Simulation summary

PET-MAD-S 1.6+D3(BJ) (machine-learned potential) run on AlAsS4 (space group I-4) finished: energy of formation = -0.61 eV/atom
DFT (LDA) run on Ru₂ScZr (space group P4/mmm) finished: energy of formation = -0.65 eV/atom
vdW-DF-cx run on ZnIn2Se4 (space group R3m) finished: energy of formation = -0.51 eV/atom
DFT (PBEsol) run on As₄CsMg₃RbSi (space group P2) finished: energy of formation = -0.56 eV/atom
DFT (LDA) run on ordered PbZnSe₁.₅Te₀.₅ (space group Cm) (remark: doubtful: it includes the strain energy of another functional's geometry) finished: energy of formation = -0.41 eV/atom
PET-OMAD-S (machine-learned potential) run on LiS₂Sc (space group R3̄m) finished: energy of formation = -1.63 eV/atom
DFT (r2SCAN) run on C₂N₂Nb₃V (space group R3̄m) finished: energy of formation = -0.89 eV/atom
MACE-MPA-0 (machine-learned potential) run on TiNi2Pb (space group Fm-3m) finished: energy of formation = -0.10 eV/atom